Simulation summary

PtPb2Bi2 (P4bm) / r2SCAN+rVV10 / formation energy -0.14 eV per atom
La2OTe2 (Pmmn, #59) / r²SCAN / bulk modulus 59 GPa